Simulation summary

rev-vdW-DF2 run on SiH2 adsorbed on Rh(211) (remark: some starts fell apart, so it may be short-lived) finished: total net Bader charge summed over the adsorbate atoms = 0.47 e, ΔΦ (after minus before adsorption) at one adsorbate per 1.07 nm² = -0.08 eV, harmonic ν_max of the adsorbate = 1465 cm⁻¹
rev-vdW-DF2 run on cyclo[CCHCHCHCH] adsorbed on Mo(110) finished: total net Bader charge summed over the adsorbate atoms = -0.98 e, ΔΦ (after minus before adsorption) at one adsorbate per 1.12 nm² = -0.52 eV, harmonic ν_max of the adsorbate = 3118 cm⁻¹